{"formula": "Mo(CO)6(ads) on Si-terminated t-MoSi2(112) (Cl precoverage = 2.4 nm⁻²)", "case": "in-plane cell area 1.65 nm²", "xc": "rev-vdW-DF2", "remark": "this method missed its lab check on clean surfaces; an adsorbed state may be short-lived; it binds differently on the clean surface", "ΔE_ads relative to the clean surface (positive = weaker adsorption) [eV]": 0.03}
{"formula": "In2O3 cluster model In(OH)F(H2O)-OIn(OH)2(H2O) in the intermediate state of its In–O bond-breaking reaction with H3PO4 in water", "case": "3 further explicit waters, etchant at 1 mol/L, a path on which the metal first binds the new group; at this point: with the bond whole and a new group other than water on the metal", "xc": "ωB97M-V/SMD//B3LYP-D4", "In-O Wiberg bond order (bond to the leaving group)": 0.38, "IAO net charge q(In) of the central atom [e]": 1.61, "partial charge on the leaving oxygen from intrinsic atomic orbital analysis [e]": -0.90}
{"formula": "gaseous As2", "case": "name: diarsenic", "xc": "ωB97X-D3(BJ)", "Hirshfeld charge q(As) per atom [e]": 0.00}
{"formula": "gas-phase dissociative ionization e⁻ + Ni(CO)2(CNMe) → Ni(CO)2 + CNMe⁺ + 2 e⁻", "case": "CNMe: methyl isocyanide", "xc": "PBE0-D3(BJ)//ωB97X-D3(BJ)", "remark": "not checked against measurements", "thermochemical onset at 0 K [eV]": 12.79}
{"formula": "titanium–oxygen bond rupture by H2O2 in water, with the oxygen–oxygen bond preserved, for the Ti(OH)3–OSi(OH)3 cluster representing titanium silicate", "case": "+3 explicit H₂O, c(etchant) = 1 mol/L, metal first coordinates the entering group, alternative to the most favorable path found", "xc": "LC-ωPBE-D3(BJ)/SMD//B3LYP-D4", "remark": "this method missed its lab check; the metal has fewer neighbors than in many solids, so may react far more easily than its film; the metal may hold too few waters; ωB97M-V's barriers on metals are below measured ones; forms with a further bridge, which can be much lower, were left out", "activation free energy at 25 °C (largest rise from the reactants or any earlier minimum) [kJ mol⁻¹]": 62.7}
{"formula": "ZrO2:In (Pca2₁, 6.25% cation-site substitution, 1.56% of O sites vacant for charge balance)", "case": "single-domain (001) epitaxial film at 0% in-plane biaxial strain, single Zr30In2O63 SQS, 1 ∥ long axis, 3 ∥ polarization defined relative to the fluorite phase", "xc": "DFT (PBEsol)", "remark": "not checked against measurements", "substrate-clamped piezoelectric constant d33,f in the out-of-plane direction [pm/V]": -3.54}
{"formula": "MgO", "sg": "Fm-3m, #225", "case": "glide on (001) with slip vector 1/2[110], interplanar spacing 2.10 Å at the slip plane", "xc": "HSE06 on r2SCAN geometries", "remark": "not checked against measurements", "γus (normal relaxation only) [mJ/m²]": 1963}
{"formula": "amorphous multicomponent oxide with In, Ga and Zn cations in a mole ratio of 1:1:4", "case": "O atom (bonded to 1 In and 2 Zn; to 1 In and 3 Zn without the defect; 3.51 Å from the defect) at interstitial H (charge +1; as a hydroxyl; nearest metals Zn at 2.5 Å, In at 2.6 Å, Ga at 2.7 Å, In at 2.8 Å and Zn at 2.9 Å)", "xc": "LAK on r2SCAN geometries", "remark": "such values missed their lab check; a learned potential made the glass", "C_Q (e²qQ/h) of ¹⁷O [MHz]": 3.15}
{"formula": "breaking of the Ga-N bond in [Ga(OH)3-NH2]⁻ (a model cluster for GaN under alkaline conditions) by HCl in aqueous solution", "case": "1 M pre-complexed etchant, +3 explicit H2O, new metal-ligand bond forms first", "xc": "ωB97M-V/C-PCM//B3LYP-D4", "remark": "this method missed its lab check; the change with temperature is unreliable; the metal has fewer neighbors than in many solids, so may react far more easily than its film; the metal may hold too few waters; ωB97M-V's barriers on metals are below measured ones", "log10 of the pseudo-first-order Eyring rate constant per bond in s⁻¹ at 80 °C and 1 mol/L preassociated etchant": 8.8}
{"formula": "amorphous multicomponent oxide with In, Ga and Zn cations in a mole ratio of 5:1:6", "case": "O atom (bonded to 4 Zn; 3.30 Å from the defect) at an O vacancy holding one H (charge -1; as H on metal; the missing O was bonded to 1 In, 1 Ga and 1 Zn; nearest metals Ga at 1.8 Å, Zn at 2.1 Å, In at 2.7 Å, In at 3.0 Å and Zn at 3.0 Å)", "xc": "HSE06 on r2SCAN geometries", "remark": "such values missed their lab check; a learned potential made the glass; it may ionize in a larger cell; metals trap two of the electrons, and in HSE06 such forms are almost never as stable as charge +1; includes a lasting rearrangement of the glass", "C_Q (e²qQ/h) of ¹⁷O [MHz]": 2.19}
{"formula": "C adatom on free-standing monolayer h-BN", "xc": "rev-vdW-DF2", "remark": "not checked against measurements", "formation energy when neutral (from graphite) [eV]": 6.64}
{"formula": "near-interface Si dangling bond with three O back-bonds at SiO2/Si-strained Si0.5Ge0.5(001)", "case": "3.2 Å from interface 2 on the amorphous SiO2 side", "xc": "r2SCAN meta-GGA", "remark": "one site in one model; shallow levels aren't counted", "charge state with the lowest formation energy at every Fermi level in the Si0.5Ge0.5 gap [e]": 0.00}
{"formula": "NiSi", "sg": "Pnma, #62", "case": "Ru in solid solution, rich limits from the elemental reference phases or the onset of spontaneous vacancy formation, neglecting secondary compound phases", "xc": "RPBE on r2SCAN geometries", "remark": "the same calculation in r2SCAN missed its lab check", "equilibrium activation energy for diffusion by the Ni vacancy mechanism, relative to its most stable site (Ni-rich limit) [eV]": 4.49, "Q (V_Ni mechanism, equilibrium, Si-rich, from the most stable site) [eV]": 3.56}
{"formula": "gas-phase reaction MoCl5 + cyclo[CH2SiH2CH2SiH2] → Mo(CH2SiH2CH2SiH2Cl)Cl4", "case": "second reactant: a molecular model of a carbosilane ring of two Si; surface modeled: a low-k organosilicate", "xc": "ωB97X-D3(BJ)", "Mo Hirshfeld charge (product) [e]": 0.66, "Hirshfeld charge of the reaction-site Si atom in the product [e]": 0.33}
{"formula": "reaction Mo(Cp)* + H* → Mo* + CpH* on Mo(111)", "xc": "rev-vdW-DF2", "remark": "this method puts whole depositions too far uphill", "reaction energy E_rxn, non-interacting separate adsorbates [eV]": 1.14}
{"formula": "bare Cu(111) surface relative to amorphous SiO2 with 4.1 OH nm⁻²", "case": "initial uptake of tetrakis(ethylmethylamido)hafnium after the inhibitor 3-hexyne (100 Pa; a full layer wherever it stays), p_precursor = 10 Pa", "xc": "transition-state theory on r2SCAN+rVV10 (no better than guessing on published processes)", "remark": "this method missed its lab check on sticking probabilities; first steps on ideal surfaces, not a film's selectivity; one patch of a glass that a learned potential made; the slab has a lower form; this approach missed its lab check on selectivity; uptake on Cu(111) is rough; uptake on SiO2 may be too high", "log10 of the ratio of the uptake rate on Cu(111) to that on SiO2 at 250 °C": -14.9, "log10 of the ratio of the uptake rate on Cu(111) to that on SiO2 at 350 °C": -13.8}